{"compound": "InGa4PSb4", "space_group": "I-4", "method": "PET-MAD-S 1.6 (machine-learned potential)", "remark": "without LO-TO splitting", "highest-frequency Γ mode without LO–TO splitting [cm^-1]": 318}
{"compound": "PtRhAl2", "space_group": "Fm-3m", "method": "PET-OMAD-S (machine-learned potential)", "remark": "without LO-TO splitting", "highest-frequency Γ mode without LO–TO splitting [cm^-1]": 312}
{"compound": "TiWSiC₃", "space_group": "P3m1", "method": "MACE-MPA-0 (machine-learned potential)", "remark": "without LO-TO splitting", "highest-frequency Γ mode without LO–TO splitting [cm^-1]": 722}
{"compound": "Zn₂AgPd", "space_group": "Fm3̄m", "method": "AM05", "remark": "without LO-TO splitting", "highest-frequency Γ mode without LO–TO splitting [cm^-1]": 211}
{"compound": "L12-ordered Pt₃Co", "system": "ε_biax = -3% in the (001) plane", "method": "DFT-HSE06", "remark": "without LO-TO splitting", "highest-frequency Γ mode without LO–TO splitting [cm^-1]": 224}
{"compound": "D019 Co₃Mo", "method": "MACE-MPA-0 (machine-learned potential)", "remark": "without LO-TO splitting", "highest-frequency Γ mode without LO–TO splitting [cm^-1]": 233}
{"compound": "epsilon-TaN", "space_group": "P6̄2m", "system": "ε_biax = +0.8% in the (0001) plane", "method": "PET-OMat-S (machine-learned potential)", "remark": "without LO-TO splitting", "highest-frequency Γ mode without LO–TO splitting [cm^-1]": 638}
{"compound": "LaCaSi₂", "space_group": "Amm2", "method": "DFT-HSE06", "remark": "without LO-TO splitting", "highest-frequency Γ mode without LO–TO splitting [cm^-1]": 344}